Simulation summary

Ni<sub>4</sub>O<sub>9</sub>P<sub>2</sub> (space group P2<sub>1</sub>/c) was studied in r2SCAN+U (remark: not an altermagnet), where its maximum spin polarization of the current over all directions equals 0.00 %, its maximum altermagnetic splitting ΔE<sub>max</sub> equals 0.00 eV and its average altermagnetic (AM) splitting of opposite-spin bands equals 0.000 eV.

Rb<sub>2</sub>Cu(SO<sub>4</sub>)<sub>2</sub>·6H<sub>2</sub>O (space group P2<sub>1</sub>/c) was studied in r2SCAN+U+rVV10, where its shear modulus G equals 10 GPa and its Young's modulus (Y) equals 28 GPa.

SrNaPO<sub>4</sub> (space group P6<sub>1</sub>) was studied in DFT-HSE06, where its calculated energy band gap equals 6.33 eV.

The (10-1) surface of LiNi3AlO5 (space group C2/m) was studied in DFT-r2SCAN, where its γ<sub>surf</sub> equals 1.17 J/m².

The (111) surface of Au2RhIn (space group P4/mmm) was studied in DFT-r2SCAN, where its γ<sub>surf</sub> equals 1.08 J/m².

PtNa<sub>2</sub>H<sub>6</sub> (space group Fm-3m) was studied in DFT-r2SCAN, where its volume equals 10.7 A^3/atom.

Within DFT-r2SCAN, TiHfN<sub>2</sub> (space group R-3m) is found to have a net spin moment of 0.00 μB per atom.

VSnO<sub>4</sub> (space group I4<sub>1</sub>md) (start: HSE06) was studied in G0W0@HSE06, where its G₀W₀(HSE06) fundamental gap equals 2.85 eV, its smallest direct QP gap between same-spin bands from one-shot GW on HSE06 equals 2.89 eV, its spin splitting of the conduction band edge (HSE06+G0W0) equals 0.00 eV and its energy separation between spin-up and spin-down valence band maxima from one-shot GW on HSE06 equals 0.00 eV.